Computed values

crystal  symmetry  case  functional  density of states within about 0.2 eV of the Fermi level [states/eV per atom]  energy relative to the unstrained cell [meV/atom]  shear stress [GPa]
InGa2NAs2  Imm2  +1.12% shear strain between [100] and [001]  DFT (PBEsol)  0.092  0.382  0.551